Simulation summary

formula  space group  case  method  V/N [Å³ per atom]
Nb2CuCS2  P3m1, No. 156  -  HSE12s  14.6
YScIn2N4  R3m, No. 160  -3% uniaxial strain along [0001]  PET-OMat-S (machine-learned potential)  12.8
ordered PbSe0.5Te0.5  P4/nmm, No. 129  -  WC  30.9
HfZrInN  P-3m1, No. 164  -  PBEsol  16.7
MoSi2-type Au2Al  -  +2% biaxial strain in the (110) plane  r²SCAN  16.6
ordered Hf0.5Zr0.5S0.75Se1.25  P3m1, No. 156  +1.5% biaxial strain in the (0001) plane  rev-vdW-DF2  24.4
Ir3Zn  P-6m2  -  HSE06  13.9
HfCuNi3Zn  R3m  -  N12  12.6